Computed values

At the AM05 level, wurtzite AlP in No. 186 (in the unit cell of GaP) shows a calculated minimum direct band gap of 2.389 eV. In experiments on unstrained AlP (zincblende, F-43m), the smallest direct gap is 3.62 eV (298 K). At the DFT-LDA level, Pb2ZrTiO6 in R3m (+1.6% biaxial strain in the (0001) plane, other dimensions held) (remark: doubtful) shows an electron effective mass of 1.45 m_e.